| compound | symmetry | system | functional | remark | result |
|---|---|---|---|---|---|
| neodymium rhodium silicide (NdRh₃Si₂) | Imma, orthorhombic | (0 1 0) face, NdRh-terminated, with Si beneath and, on the other side, Si-terminated, with 2 Rh beneath | r2SCAN | - | avg. surface energy γ$_s$ 2.01 J m-2; mean direction-averaged surface stress (tensile positive) 1.2 N/m |
| La2Ti2SiO9 | C2/m | Ti vacancy, site 4g at 0 0.24 0 | HSE06 | - | E(+/0) - E$_{VBM}$ 1.44 eV; E$_{CBM}$ - E(+/0) 2.81 eV; E(0/−) - E$_{VBM}$ 1.53 eV; E$_{CBM}$ - E(0/−) 2.72 eV |
| Zn$_4$La (001) | Cmcm | outermost layer 2 Zn, subsurface LaZn$_2$ and, on the other side, outermost layer LaZn$_2$, subsurface 2 Zn | r2SCAN | - | avg. surface energy γ$_s$ 1.17 J m-2; mean direction-averaged surface stress (tensile positive) 0.5 N/m |
| IrPS | P2$_1$3 | chlorine dopant on a sulfur site, at the chemical potential limit most favorable to the defect | r2SCAN with HSE06 band edges | further charges may be stable | formation energy (E$_F$ = E$_g$/2) 1.36 eV |
| Sn$_3$S$_4$ | C2/m | - | r2SCAN+rVV10 | - | calculated energy band gap of an isolated layer 1.20 eV; calculated minimum direct band gap of the monolayer 1.40 eV; calculated SOC-included band gap E$_g$ of the monolayer 1.20 eV |
| NbCu$_2$AgSe$_4$ | P$\bar{4}$2m | copper-on-niobium antisite defect | DD-RSH-CAM | - | E(+/0) - E$_{VBM}$ 0.35 eV; E$_{CBM}$ - E(+/0) 2.12 eV; E(0/−) - E$_{VBM}$ 0.94 eV; E$_{CBM}$ - E(0/−) 1.52 eV; E(−/2−) - E$_{VBM}$ 1.60 eV; E$_{CBM}$ - E(−/2−) 0.86 eV |
| PdZnSr$_2$O$_5$ | Cmc2$_1$ | aluminum dopant on a zinc site | DD-RSH-CAM | - | E(+/0) - E$_{VBM}$ 1.99 eV; E$_{CBM}$ - E(+/0) 0.96 eV |
| sulvanite-type TaCu$_3$S$_4$ | - | fluorine dopant on a sulfur site | r2SCAN with HSE06 band edges | - | PL FWHM (300 K, hole capture, initial charge 0) 0.39 eV |
| ScGeSbO6 | P42nm | Sb on Ge's site | HSE06 | further charges may be stable | E(+/0) - E$_{VBM}$ 3.76 eV; E$_{CBM}$ - E(+/0) 0.03 eV |
| Zn(H$_2$PO$_4$)$_2$·2H$_2$O | P2$_1$/c | - | r2SCAN+rVV10 | - | energy of exfoliation 31.9 meV/Å^2; exfoliation energy 65 meV atom⁻¹; interlayer binding energy without relaxation of the isolated layer 64.5 meV/Å^2; ionisation energy of the monolayer 6.97 eV; electron affinity of the monolayer 1.28 eV |
| CuAu-type In$_{0.5}$Ga$_{0.5}$As | - | carbon dopant on an arsenic site | HSE06 | - | E(0/−) - E$_{VBM}$ 0.02 eV; E$_{CBM}$ - E(0/−) 0.68 eV |
| Ruddlesden–Popper Sn$_2$Ba$_3$O$_7$ | - | potassium dopant on a barium site, on the 4e position, fractional coordinates 0, 0, 0.19 | r2SCAN with HSE06 band edges | further charges may be stable | no. of unpaired electrons for defect charge 0 1; no. of unpaired electrons for defect charge -1 0.00 |